Sc3AlN (Pm-3m): theory against experiment

Young's modulus. Experiment gives 249 GPa (cubic). Calculations give 204.4 GPa with DFT-PBE, 205.9 GPa with PET-OMat-S (machine-learned potential), 222 GPa with DFT-r2SCAN, 199.4 GPa with PET-OMAD-S (machine-learned potential), 218.2 GPa with DFT-PBEsol, 191 GPa with MACE-MPA-0 (machine-learned potential), 228.7 GPa with DFT (LDA) and 225 GPa with r²SCAN+rVV10.

Lattice constant a. Experiment gives 4.4 Å (cubic). Calculations give 4.328 Å with DFT (LDA), 4.42 Å with DFT-PBE, 4.371 Å with DFT-PBEsol and 4.404 Å with DFT-r2SCAN.